DFT results

formula  case  functional  remark  result
the aqueous cleavage of the Si-O bond of Si(OH)2-O in the ring Si(OH)2O(SiH2O) (a cluster model of strained SiO2) by HF  3 further explicit waters, etchant at 1 mol/L, associative path  PBE0-D3(BJ)/SMD//B3LYP-D4  this method missed its lab check  Gibbs energy of the reactant complex relative to the separated reactants (25 °C) 12.4 kJ/mol; Gibbs energy of the first transition state relative to the separated reactants (Si-F forms, 25 °C) 31.1 kJ/mol; Gibbs energy of the intermediate relative to the separated reactants (adduct, 25 °C) -19.1 kJ/mol; Gibbs energy of the product complex relative to the separated reactants (25 °C) -101.6 kJ/mol
α-NbPd3  -  PBEsol  not checked against measurements  product ρλ of resistivity and mean free path (constant mean free path, along a) 11.6 ×10⁻¹⁶ Ω m²; product ρλ of resistivity and mean free path (constant mean free path, along c) 18.3 ×10⁻¹⁶ Ω m²; product ρλ of resistivity and mean free path (constant mean free path, averaged over directions) 13.2 ×10⁻¹⁶ Ω m²